1. Ag7Zn2InSb2 (Cmmm): r2SCAN closest Ag–Ag contact distance 2.75 Å, minimum Ag–Zn interatomic distance 2.75 Å, minimum Ag–Sb interatomic distance 2.83 Å, minimum Ag–In interatomic distance 2.94 Å
2. Ag₃Ca₂Ga (Cm): r2SCAN minimum Ag–Ga interatomic distance 2.63 Å, minimum Ca–Ag interatomic distance 3.11 Å
3. K₄MnO₄ (P1̄): r2SCAN+U minimum Mn–O interatomic distance 1.78 Å, minimum K–O interatomic distance 2.60 Å
4. BaB2C2 (I4/mcm): r2SCAN minimum B–C interatomic distance 1.55 Å, minimum Ba–C interatomic distance 3.05 Å
5. Au₃Cu₂Pd₈ (P2/m): r2SCAN closest Cu–Cu contact distance 2.39 Å, minimum Pd–Cu interatomic distance 2.53 Å, minimum Pd–Au interatomic distance 2.73 Å, closest Au–Au contact distance 2.80 Å
6. YNiNpO6 (P-31c): r2SCAN+U minimum Np–O interatomic distance 2.01 Å, minimum Ni–O interatomic distance 2.07 Å, minimum Y–O interatomic distance 2.28 Å
7. Co₁₁CuO₁₆ (P2/m): r2SCAN+U minimum Co–O interatomic distance 1.91 Å, minimum Cu–O interatomic distance 1.97 Å
8. AuLa₂P₄Pd₃ (P4̄m2): r2SCAN minimum Pd–P interatomic distance 2.42 Å, minimum Au–P interatomic distance 2.57 Å, minimum La–P interatomic distance 3.20 Å
9. CaPd10P3 (Fm-3m): r2SCAN minimum Pd–P interatomic distance 2.34 Å, minimum Ca–Pd interatomic distance 2.85 Å
10. Mn4FeGa (C2/m): r2SCAN closest Mn–Mn contact distance 2.54 Å, minimum Mn–Fe interatomic distance 2.55 Å, minimum Mn–Ga interatomic distance 2.61 Å
11. Cl₅LiNaSc (C2/c): r2SCAN+rVV10 minimum Li–Cl interatomic distance 2.30 Å, minimum Sc–Cl interatomic distance 2.47 Å, minimum Na–Cl interatomic distance 2.70 Å
12. AgIn₃Sc₆ (P2₁/m): r2SCAN minimum Sc–Ag interatomic distance 2.77 Å, minimum Sc–In interatomic distance 2.96 Å, closest Sc–Sc contact distance 3.11 Å
13. EuMnS₃Tl (P2₁/m): r2SCAN minimum Mn–S interatomic distance 2.37 Å, minimum Eu–S interatomic distance 2.87 Å, minimum Tl–S interatomic distance 3.23 Å
14. NaMgPSO3·9H2O (P21): r2SCAN+rVV10 minimum H–O interatomic distance 0.97 Å, minimum P–O interatomic distance 1.53 Å, minimum Mg–O interatomic distance 2.01 Å, minimum P–S interatomic distance 2.06 Å, minimum Na–O interatomic distance 2.30 Å
15. NNi₂V₄ (Fd3̄m): r2SCAN minimum V–N interatomic distance 2.00 Å, minimum V–Ni interatomic distance 2.32 Å
16. EuFKO₄S (P1̄): r2SCAN minimum S–O interatomic distance 1.48 Å, minimum Eu–F interatomic distance 2.35 Å, minimum K–F interatomic distance 2.55 Å
17. CuC₁₀N₃H₉Cl₂ (C2): r2SCAN+rVV10 minimum N–H interatomic distance 1.02 Å, minimum C–H interatomic distance 1.08 Å, minimum C–N interatomic distance 1.34 Å, minimum Cu–N interatomic distance 1.95 Å, minimum Cu–Cl interatomic distance 2.24 Å
18. CuHfIn (Cmcm): r2SCAN minimum Hf–Cu interatomic distance 2.74 Å, minimum Cu–In interatomic distance 2.75 Å
19. Tl2LaP2S7 (C2/m): r2SCAN+rVV10 minimum P–S interatomic distance 2.00 Å, minimum La–S interatomic distance 2.90 Å, minimum Tl–S interatomic distance 3.13 Å
20. Be₂Cm₂GeO₇ (P4̄2₁m): r2SCAN minimum Be–O interatomic distance 1.57 Å, minimum Ge–O interatomic distance 1.75 Å, d_NN(Cm–O) 2.35 Å
21. BaGa₂Mg₅ (Immm): r2SCAN minimum Mg–Ga interatomic distance 2.73 Å, minimum Ba–Ga interatomic distance 3.52 Å
22. Ba₄Sr (R3̄m): r2SCAN minimum Ba–Sr interatomic distance 4.37 Å
23. Na₂O₃Sn (C2/m): r2SCAN minimum Sn–O interatomic distance 2.10 Å, minimum Na–O interatomic distance 2.28 Å
24. Mg2ScSe3 (C2/m): r2SCAN minimum Mg–Se interatomic distance 2.72 Å, minimum Sc–Se interatomic distance 2.74 Å